{"formula": "H-terminated Si(001)-(2×1) with a subsurface Ge neighbour (one atom, just below the reaction site)", "case": "reaction GeH4(g) + H* → GeH3* + H2(g) (exchange with a surface group; the molecule's Ge atom gives one of its own H atoms to the leaving group, and takes the surface's) at a surface Si atom, surface cell area 2.36 nm²", "xc": "ωB97M-V//r2SCAN+rVV10", "remark": "not checked against measurements", "adsorption energy before reaction (negative if bound) [eV]": -0.27, "overall reaction energy, from separated reactants to separated products [eV]": -0.25, "reaction energy to the adsorbed product state, referenced to the separated reactants, before desorption [eV]": -0.33, "product desorption energy [eV]": 0.08}
{"formula": "CaGaGe", "sg": "P6_3/mmc", "case": "at the r2SCAN equilibrium geometry", "xc": "LAK + Boltzmann transport with a constant mean free path", "remark": "the same calculation in r2SCAN missed its lab check; the mean Hall coefficient's sign depends on the scattering that is assumed; so anisotropic that a polycrystal's value can lie far from the mean", "ordinary low-field Hall coefficient RH for B ∥ a at 295 K (negative for electrons) [×10⁻¹⁰ m³/C]": -18.6, "RH (ordinary, B → 0, B ∥ c, T = 295 K, negative if electron-like) [×10⁻¹⁰ m³/C]": 16.6, "ordinary Hall effect (OHE) coefficient averaged over orientations at 295 K (weak field, negative for electrons) [×10⁻¹⁰ m³/C]": -6.86}
{"formula": "splitting of SiFN(CH3)2* into N(CH3)2* and SiF* on the NbSi2(10-12) surface with silicon as the outermost layer", "xc": "rev-vdW-DF2", "remark": "not checked against measurements", "reaction energy for separately adsorbed reactants and products [eV]": -0.36}
{"formula": "a-GaZnO (Ga:Zn = 5:1)", "case": "H atom (neighbours Ga at 1.59 Å (which has 3 O), Ga at 1.98 Å (3 O); nearest O at 2.44 and 2.67 Å) at an O vacancy holding one H (charge 0; as H on metal; the missing O was bonded to 3 Ga and 1 Zn; nearest metals Ga at 1.6 Å, Ga at 1.9 Å, Ga at 2.3 Å, Zn at 2.7 Å and Ga at 3.4 Å)", "xc": "LAK on r2SCAN geometries", "remark": "not checked against measurements; a learned potential made the glass; this form is never the stable one in HSE06", "¹H isotropic hyperfine parameter a [MHz]": 65.6, "smallest-magnitude principal value of the ¹H hyperfine tensor [MHz]": 56.2, "¹H hyperfine coupling tensor principal component (intermediate in magnitude) [MHz]": 57.7, "largest-magnitude principal value of the ¹H hyperfine tensor [MHz]": 83.1}
{"formula": "alpha-Al2O3", "sg": "R-3c", "case": "C on Al's site next to N on O's site, charge -1, spin 1/2, about C1 symmetry, nucleus: O with 1 C at 1.44 Å and 3 Al at 1.95 to 2.12 Å, 1.44 Å from the atom with the most spin", "xc": "HSE06", "remark": "this charge is never the stable one", "p contribution to the site's PAW-sphere spin magnetisation [electrons]": 0.027}
{"formula": "PtHg2", "sg": "P4/mmm", "case": "at the r2SCAN equilibrium geometry", "xc": "HSE06 + Boltzmann transport with a constant relaxation time", "remark": "the same calculation in r2SCAN missed its lab check on Hall coefficients for a constant mean free path; the lattice has imaginary phonons at 295 K in one or more functionals; the mean Hall coefficient's sign depends on the scattering that is assumed", "ordinary low-field Hall coefficient RH for B ∥ a at 295 K (negative for electrons) [×10⁻¹⁰ m³/C]": -0.415, "RH (ordinary, B → 0, B ∥ c, T = 295 K, negative if electron-like) [×10⁻¹⁰ m³/C]": 0.364, "ordinary Hall effect (OHE) coefficient averaged over orientations at 295 K (weak field, negative for electrons) [×10⁻¹⁰ m³/C]": -0.155}
{"formula": "KAu4In6", "sg": "P-6m2", "case": "at the r2SCAN equilibrium geometry", "xc": "HSE06 + Boltzmann transport with a constant mean free path", "remark": "the same calculation in r2SCAN missed its lab check", "nH(295 K) from the magnitude of the mean Hall coefficient [×10²² cm⁻³]": 1.39, "Hall mobility at 295 K normalized to a 1 nm mean free path [cm²/(V s)]": 2.55}
{"formula": "gas-phase reaction ZrH(NMe2)3 → Zr(NMe2)3 + H", "xc": "a collision-limit estimate on PBE0-D3(BJ)", "remark": "not checked against measurements", "log10 of the upper limit to the high-pressure-limit rate constant (s⁻¹) at 200 °C": -17.4, "log10 of the upper limit to the high-pressure-limit rate constant (s⁻¹) at 300 °C": -11.5, "log10 of the upper limit to the high-pressure-limit rate constant (s⁻¹) at 400 °C": -7.3}